Fluorine at the sulfur position in CoSbS3 (space group Pnma) (on the 4c site with fractional coordinates (0.28, 0.25, 0.21)) was studied in HSE06 hybrid DFT (remark: further charges may be stable), where its trap level E_t − E_v (+/-) equals 0.61 eV and its trap depth E_c − E_t (+/-) equals 0.44 eV.
Within r2SCAN meta-GGA, As at infinite dilution in Ba4Si23 (space group Pm-3n) (remark: it replaces Ba; with a chemical potential of -1.37 eV for the replaced atom) is found to have an enthalpy of dissolution of the solute from its elemental form of -0.67 eV.
Within r²SCAN+rVV10 with HSE06 band edges, antisite mercury on the tellurium sublattice in ordered Mg0.25Hg0.75Te (space group P-43m) is found to have a trap level E_t − E_v (2+/0) of 0.53 eV and a trap depth E_c − E_t (2+/0) of 0.23 eV.
Within HSE06 hybrid DFT, O on C's site next to interstitial N in 4H-SiC (space group P63mc) (remark: O_C–N_i(+1) can rearrange into a lower defect; O_C–N_i can rearrange into a lower defect; shallow levels aren't counted) is found to have a highest stable charge state of 1 e.
The (100) surface of SrPd2Al5 (space group Immm) (ending in SrPd2Al5 over SrPd2Al5) was studied in r2SCAN meta-GGA, where its mean of the two principal surface stresses (tension positive) equals 1.1 N/m.
Within r²SCAN+U, the neutral chromium vacancy in Bi2Cr3O8 (space group P63mc) (in the chromium-rich limit) is found to have a formation energy before relaxation of 9.46 eV and a variation of the total magnetic moment of -6 Bohr magnetons.
Silicon at the titanium position in baddeleyite titanium(IV) oxide was studied in r²SCAN with HSE06 band edges, where its number of unpaired electrons (q = +1) equals 1 and its number of unpaired electrons (q = 0) equals 0.00.
The (101) surface of BaVSi2O7 (space group I4/m) (ending in O over O and V) was studied in r²SCAN+U, where its offset of occupied surface levels above the VB edge equals 0.21 eV and its mean of the two principal surface stresses (tension positive) equals -0.7 N/m.